wurtz-kesterite Li2ZnSnS4 was studied in the study of doping limits (r²SCAN+rVV10, against HSE06's band edges), where its n-type doping limit below the conduction-band bottom equals 1.04 eV, its p-type doping limit above the valence-band top equals 0.96 eV and its higher doping limit equals 1.04 eV.